Calculated properties

Calculations on BeCd2S4Zn in I-4 with G₀W₀@r²SCAN (with r²SCAN's spin-orbit coupling added) yield a calculated least direct gap by G0W0 with spin-orbit coupling of 3.47 eV and a calculated excess of the least direct gap over the band gap by G0W0 with spin-orbit coupling of 0.00 eV.
With G₀W₀@r²SCAN (with r²SCAN's spin-orbit coupling added), we obtain for Mg3Se2Te in Cc a calculated least direct gap by G0W0 with spin-orbit coupling of 3.99 eV and a calculated excess of the least direct gap over the band gap by G0W0 with spin-orbit coupling of 0.00 eV.
With G₀W₀@r²SCAN (with r²SCAN's spin-orbit coupling added), we obtain for O9P2Sb2Tl2 in Cm a calculated least direct gap by G0W0 with spin-orbit coupling of 5.12 eV and a calculated excess of the least direct gap over the band gap by G0W0 with spin-orbit coupling of 0.03 eV.
Calculations on Cl3Lu in R-3c with G₀W₀@r²SCAN (with r²SCAN's spin-orbit coupling added) yield a calculated least direct gap by G0W0 with spin-orbit coupling of 7.98 eV and a calculated excess of the least direct gap over the band gap by G0W0 with spin-orbit coupling of 0.24 eV.
Calculations on Bi2GeS4 in R-3m with G₀W₀@r²SCAN (with r²SCAN's spin-orbit coupling added) yield a calculated least direct gap by G0W0 with spin-orbit coupling of 0.63 eV and a calculated excess of the least direct gap over the band gap by G0W0 with spin-orbit coupling of 0.02 eV.
With G₀W₀@r²SCAN (with r²SCAN's spin-orbit coupling added), we obtain for Ca2FGa2GeInO12Si2 in P21/m a calculated least direct gap by G0W0 with spin-orbit coupling of 5.32 eV and a calculated excess of the least direct gap over the band gap by G0W0 with spin-orbit coupling of 0.05 eV.
With G₀W₀@r²SCAN (with r²SCAN's spin-orbit coupling added), we obtain for In7As5S3 in Cm a calculated least direct gap by G0W0 with spin-orbit coupling of 0.53 eV and a calculated excess of the least direct gap over the band gap by G0W0 with spin-orbit coupling of 0.00 eV.
With G₀W₀@r²SCAN (with r²SCAN's spin-orbit coupling added), we obtain for Ag3Te3Y in P-31m a calculated least direct gap by G0W0 with spin-orbit coupling of 1.63 eV and a calculated excess of the least direct gap over the band gap by G0W0 with spin-orbit coupling of 0.00 eV.